Crystal	Case	Functional	Remark	Lower limit of the common logarithm of the W(110)-to-Si₃N₄ uptake-rate ratio at 150 °C	Lower limit of the common logarithm of the W(110)-to-Si₃N₄ uptake-rate ratio at 250 °C	Lower limit of the common logarithm of the W(110)-to-Si₃N₄ uptake-rate ratio at 350 °C	Upper limit of log10 of the uptake rate on W(110) over that on Si₃N₄ at 150 °C	Upper limit of log10 of the uptake rate on W(110) over that on Si₃N₄ at 250 °C	Upper limit of log10 of the uptake rate on W(110) over that on Si₃N₄ at 350 °C
pristine W(110) compared with an amorphous Si₃N₄ surface carrying 4.3 NH₂ and 4.3 NH groups per nm²	initial uptake of tricarbonyl(cycloheptatriene)molybdenum after the inhibitor 3-hexyne (100 Pa; a full layer wherever it stays), precursor pressure of 10 Pa	transition-state theory on rev-vdW-DF2//r2SCAN+rVV10 (no better than guessing on published processes)	this method missed its lab check on sticking probabilities; first steps on ideal surfaces, not a film's selectivity; one patch of a glass that a learned potential made; the limits are for a further step that takes 1 s or no time; the slab has a lower form; this approach missed its lab check on selectivity; uptake on W(110) is rough	-28.1	-23.2	-19.9	-8.0	-7.0	-6.3